Simulation summary

r²SCAN with spin–orbit coupling run on WMo2Se2S4 [P3m1], electrons (remark: The undoped crystal's own electrons and holes change the coefficient by 10 μV/K or more up to 10¹⁹ per cm³ at 900 K, and the second set's often at heavier doping and lower temperature too. Those values hang on the gap, and on giving electrons and holes the same relaxation time. r2SCAN usually makes a gap too narrow. HSE06 gives these bands a gap of 1.08 eV) finished: max. power factor/τ (Seebeck magnitude ≥ 100 μV/K, T = 300 K) = 5.6 ×10¹⁰ W/(m K² s), max. power factor/τ (Seebeck magnitude ≥ 100 μV/K, T = 600 K) = 11 ×10¹⁰ W/(m K² s)
DFT-r2SCAN run on HfPdAu6 [C2/m, monoclinic] finished: (Vxx − Vyy)/Vzz at the Pd site = 0.01
DFT-r2SCAN run on La3Mg3IrPd2 [P-62m, hexagonal], 193Ir nuclear gamma resonance (NGR) spectrum finished: electric quadrupole splitting at the iridium nucleus = 0.57 mm/s, principal component of the electric field gradient at the iridium site = 3.69 ×10²¹ V/m², (Vxx − Vyy)/Vzz at the Ir site = 0.00
r²SCAN+rVV10 run on TeSe [Pmmn, orthorhombic] finished: daylight transmittance of a 10 nm film = 43 %